r²SCAN run on Ca2PtZn6 in P-3m1, (0001) surface, ending in 3 Zn over Ca finished: direction-averaged surface stress (tensile positive) = 1.6 N/m
r²SCAN run on CoNi3Si4 (001) in P21/m, Si-terminated, with Ni, Ni, Si, Si and Co beneath finished: direction-averaged surface stress (tensile positive) = -0.5 N/m
r²SCAN run on LaRu3B2 (0001) in P6/mmm, terminated by a half layer of Ru, with LaB2 beneath finished: direction-averaged surface stress (tensile positive) = 0.2 N/m
r²SCAN run on YSi3 in I4/mmm, (101) surface, ending in 2 Si over Si finished: direction-averaged surface stress (tensile positive) = 1.8 N/m
r²SCAN run on LuCu2Si2 (001) in I4/mmm, terminated by a half layer of Lu, with Si beneath finished: direction-averaged surface stress (tensile positive) = 1.1 N/m
r²SCAN run on Cs3MgH5 (100) in I4/mcm, Cs-terminated, with 2 H beneath finished: direction-averaged surface stress (tensile positive) = 0.1 N/m
r²SCAN run on MnS2 (manganese disulfide) in Pnnm, (101) face, S-terminated, with Mn beneath finished: direction-averaged surface stress (tensile positive) = 2.4 N/m
r²SCAN run on La2Ni2Al in C2/c, (100) surface, ending in La over Ni finished: direction-averaged surface stress (tensile positive) = 1.3 N/m